Calculated properties

When MgMo3B8 in No. 12 is calculated with DFT-r2SCAN (remark: the magnetic order is undecided), the magnetic moment is 0.00 μ_B/atom. We ran r2SCAN+rVV10 on Sc4AsS3 in No. 139 and found that its mass density is 3.99 g/cm^3, its energy above the convex hull of competing phases is 9 meV/atom, its E_coh per atom is 5.67 eV atom⁻¹ and its D(EF) is 0.44 per eV per atom. We ran r2SCAN+rVV10 on NH4InSeS in No. 24 and found that its mass density is 3.15 g/cm^3, its energy above the convex hull of competing phases is -12 meV/atom and its E_coh per atom is 3.31 eV atom⁻¹. We ran DFT-r2SCAN on the (001) surface of Ni6IrZn3Al2 in P1 (remark: on the Ni3Zn side of (001), next to Ni) and found that its Ea(CH4(g) dissociative adsorption, r2SCAN) is 0.46 eV, its dissociation barrier of adsorbed CH4 (r2SCAN) is 0.54 eV, its ETS(CH4 dissociation, r²SCAN) is 0.46 eV and its r2SCAN final-state (FS) energy of CH4 split into neighbouring adsorbates is -0.23 eV. When the (011) surface of SrPoO3 in Pna21 is calculated with DFT-r2SCAN, the E_surf is 0.70 J m⁻². We ran DFT-r2SCAN on Lu2Cu3AlS6 in No. 157 and found that its ionisation energy of a hydrogen-like donor is 61.3 meV, its aB* of a hydrogen-like donor is 9.2 Å and its static dielectric constant for point-charge screening is 12.7. When ordered Ga0.5Al1.5O3 in No. 74 (ion: Cu, by: interstitial, directions: 1) is calculated with HSE06 (on a learned potential's structures, which DFT didn't relax again where its forces were small, with any size correction from that potential's own relaxations, and in HSE06's lattice), the HSE06 migration barrier of interstitial Cu along the lowest-energy path is 3.80 eV. When LiMg4RhF12 in P21212 is calculated with DFT-r2SCAN, the bulk modulus K is 92 GPa.